DFT results

We ran SevenNet-l3i5 (machine-learned potential) on RuCo7 (P4/mmm) and found that its bulk modulus K is 160 GPa.
We ran PBEsol+D3 on Rb2SiF6 (Fm-3m) (with the lattice vectors of K2SiF6) and found that its electron effective mass is 0.51 m_0.